First-principles data

Q: What does r²SCAN+rVV10 give for (La, Ga)-codoped Hf₀.₅Zr₀.₅O₂ in the antipolar Pbca structure (6.25% and 6.25% cation substitution, respectively, with compensating vacancies at 3.12% of O sites) (zero pressure, one Hf₁₄Zr₁₄La₂Ga₂O₆₂ SQS)?
A: The effective coordination number of Ga is 5.4, the mean bond length of Ga is 1.991 Å, the effective coordination number of O is 3.3 and the mean bond length of O is 2.130 Å.

Q: What does hybrid DFT (HSE06) give for Cl substituting for S in free-standing monolayer 1T-SnS₂ (remark: depends on the cell's size; not checked against measurements)?
A: The formation energy when neutral (from Cl2 gas and α-S) is 0.08 eV.

Task: estimate the r²SCAN+rVV10+SOC result for sulfur occupying one molybdenum site in a single layer of 2H-MoS₂ in vacuum with both in-plane lattice constants reduced by 2% (remark: such values missed their lab check).
Answer: transition level above valence band (-1/-2) 2.40 eV, transition level below conduction band (-1/-2) -0.48 eV and transition level relative to the vacuum level (-1/-2) -3.63 eV

Q: What does RPBE give for the Σ7 (321)[-111] symmetric tilt grain boundary in rock-salt TiC (remark: not checked against measurements)?
A: The grain boundary energy is 2.176 J/m².

Q: What does r²SCAN on r²SCAN+rVV10 geometries give for an F atom (in C4F6; bonded to C, and to Ti of the surface; one of 2 alike) of reacted octafluorocyclobutane (split into C4F6 (on Ti) and 2 × F (on Ti)) on clean TiN(100) slab (at a coverage of 0.86/nm²) (remark: other products may be lower)?
A: The Bader charge of F (ground state) is -0.69 e, the Bader charge of F (with the core hole, counting its charge) is -0.01 e and the adsorbate's gain of Bader electrons with the core hole (which overstates the charge transfer) is 0.62.

Task: estimate the CCSD(T)//ωB97X-D3(BJ) result for the gas-phase ion-pair formation e⁻ + SiMe2(iBu) → SiMe2⁻ + iBu⁺ (rearranged) + e⁻ (remark: not checked against measurements).
Answer: thermochemical threshold energy at 0 K 8.69 eV

Task: estimate the RPBE//r²SCAN+rVV10 result for the etch step (*N)3Si(NH2) + HF(g) + H2O(g) → (*N)3SiF + H2O(g) + NH3(g) (HF replacing NH2, with H2O as the proton's relay) on amorphous Si₃N₄ surface terminated with 4.3 NH₂ and 4.3 NH per nm² (at the silicon atom originally bound to nitrogen at 1.73, 1.73, 1.79 and 1.79 Å, with the 1.73 Å bond being cleaved, 1.16 nm² slab model) (remark: not checked against measurements; its edge-sharing tetrahedra may be unusually reactive; one patch of a glass that a learned potential made; one site of one small amorphous model; the surface is metastable, as it has a lower form).
Answer: reaction energy (from the separated reactants to the separated products) -1.16 eV, reaction energy (from the separated reactants to the adsorbed products, before desorption) -1.35 eV and desorption energy of both gaseous products 0.19 eV

Q: What does DD-PBE0 on HSE06 geometries give for an interstitial O atom in 4H-silicon carbide (4H polytype, charge +1, spin 1/2, about Cs symmetry, nucleus: C with 1 O at 1.39 Å and 2 Si at 1.81 Å, with the most spin)?
A: The isotropic ¹³C hyperfine coupling a is 66.1 MHz, the axial ¹³C hyperfine coupling b (A∥ = a + 2b) is 68.6 MHz and the net spin on the atom (in its Voronoi cell) is 0.683 electrons.

Q: What does one-shot HSE06 on r²SCAN+rVV10 orbitals and geometries give for a vacuum-separated Hf₀.₅Zr₀.₅O₂ (010) slab containing 6 cation layers and constructed from the monoclinic structure (space group P21/c) (27 Å² in-plane cell with alternate Hf and Zr layers, 1 O replaced by 1 × 2 F at each of the two surfaces) (remark: not checked against measurements; the k-mesh can miss a band edge)?
A: The electron affinity (from the bulk band edge, face with the higher vacuum level) is 3.56 eV and the electron affinity (from the bulk band edge, face with the lower vacuum level) is 3.29 eV.

Q: What does CCSD(T)//PBE0-D3(BJ) give for the gas-phase reaction SiI2 → SiI + I?
A: The reaction enthalpy at 298 K is 266.1 kJ/mol.

Task: estimate the B2GP-PLYP-D3(BJ)//ωB97X-D3(BJ) result for the gas-phase dissociative ionization e⁻ + GeMe2(SiH3) → GeMe(SiH3) + CH3⁺ + 2 e⁻ (remark: not checked against measurements).
Answer: thermochemical threshold energy at 0 K 12.02 eV

Q: What does transition-state theory on r²SCAN+rVV10 give for the reaction Si(nBu)(OH)3 → Si(nBu)(OH)2* + OH* (Si(nBu)(OH)3 = butyltrihydroxysilane) on pristine Mo(110) (1.12 nm² surface unit cell, gas-phase pressure of 10 Pa) (remark: this method missed its lab check on sticking probabilities; the product can fall back, so it assumes a further step that takes 1 s)?
A: The log10 of the net rate per site in s⁻¹, ignoring competing reactions (150 °C) is 4.3, the log10 of the net rate per site in s⁻¹, ignoring competing reactions (250 °C) is 4.3, the log10 of the net rate per site in s⁻¹, ignoring competing reactions (350 °C) is 4.2 and the log10 of the net rate per site in s⁻¹, ignoring competing reactions (450 °C) is 2.2.

Q: What does RPBE give for one Ru adatom on 0.25 ML N/Co(0001) (remark: the added element's arrangement is assumed)?
A: The distance to the nearest N atom (at its lowest site) is 1.91 Å, the height above the clean surface's outermost atom (at its lowest site) is 0.92 Å, the Bader charge (at its lowest site) is 0.58 e and the magnitude of its Hirshfeld spin moment (at its lowest site) is 0.80 μB.

Q: What does r²SCAN+rVV10 give for the reaction Hf(NMe2)4 → C8H23HfN4* + H* (by C-H scission; Hf(NMe2)4 = tetrakis(dimethylamido)hafnium) at a full inhibitor layer of isopropanol (bound by iPrOH → C3H7O* + ½ H2; 3.8 per nm²), less one molecule per cell, on pristine Ru(0001) (1.57 nm² supercell) (remark: the inhibitors move aside, over an unknown barrier)?
A: The reacting C-H distance at the transition state is 1.58 Å, the reacting H-Ru distance at the transition state is 1.67 Å and the reacting C-Ru distance at the transition state is 2.35 Å.

Q: What does DFT (r2SCAN) give for a Ga atom (with a share of the trapped electrons; neighbours O at 1.87, 1.89 and 1.94 Å; nearest metal In at 2.65 Å; 4.68 Å from the defect) at interstitial H (charge -1; as a hydroxyl; nearest metals Ga at 2.3 Å, In at 2.5 Å, In at 2.7 Å, In at 2.9 Å and Zn at 3.2 Å) in amorphous multicomponent oxide with In, Ga and Zn cations in a mole ratio of 2:2:1 (remark: not checked against measurements; a learned potential made the glass; metals trap two of the electrons, and in HSE06 such forms are almost never as stable as charge +1; without the cell's charged background, about 0.2 eV higher per unit of positive charge; with the core hole its sign may differ)?
A: The initial-state Ga 1s binding-energy shift (relative to its element's mean in the defect-free film) is 0.11 eV and the initial-state Ga 1s binding-energy shift (relative to the same atom without the defect) is -0.30 eV.

Q: What does HSE06-D3(BJ)//r²SCAN+rVV10 with a ωB97M-V cluster correction give for the etch step (*O)3SiF + HF(g) + HF(g) → (*O)2SiF2 + *OH + HF(g) (HF breaking the Si-O back bond, with a second HF as the proton's relay) on amorphous SiO₂ surface bearing 1.4 free OH groups per square nanometer (attack on the 1.65 Å bond of the Si with pre-reaction bonds to F (1.58 Å) and O (1.63, 1.63, 1.65 Å), in a cell of 1.45 nm²) (remark: r2SCAN+rVV10 missed its lab check on barriers; a lower path may exist; one patch of a glass that a learned potential made; one site of one small amorphous model; other bonds change too; the surface is metastable, as it has a lower form)?
A: The transition-state energy (relative to the separated reactants) is 0.45 eV and the reverse barrier (from the adsorbed products) is 2.94 eV.